Simulation summary

| crystal | space group | system | theory | remark | result |
|---|---|---|---|---|---|
| matlockite-type SrFBr | P4/nmm | (100) surface, 8.3 Å film | PET-OMat-S (machine-learned potential) | - | surface energy γ 0.4 J/m2 |
| Pt₂Al₃ | #164 | indium on the aluminum site (11-fold site), 1 in 18 | PBE | doubtful: it includes the strain energy of another functional's geometry | energy of substitution 1.1 eV |
| PtPdSi₂ | #26 | - | PET-MAD-S 1.6 (machine-learned potential) | - | lowest optical-branch frequency at the BZ center (negative for an imaginary mode) 46.53 cm⁻¹ |
| Pt | Fm-3m | - | WC | - | N(E) within ~0.2 eV of EF 1.797 states/eV per atom; ⟨vF⟩ 4.316 10⁵ m/s |
| IrCuAl₄ | #97 | - | BLYP | - | N(E) within ~0.4 eV of EF 0.423 states/eV per atom |
| NaMgBO3 | C2/c | - | HSE06@PBE | - | theoretical widest gap in the density of states around EF 5.717 eV; theoretical ε(lowest unoccupied) − ε(highest occupied) 5.717 eV |
| Cu₃Ni | #221 | - | PBE | - | isotropically averaged Drude plasma energy 5.963 eV; (ρλ)_avg over directions 7.955 10⁻¹⁶ Ω m²; ΔH_mix from the Fm3̄m end members Ni and Cu 13.98 meV atom⁻¹ |
| HgZn₂Sn₃P₆ | #115 | neutral tin vacancy (site 2 of 2), 24-atom cell | PBEsol | doubtful | net spin magnetisation per cell 0.000 μB |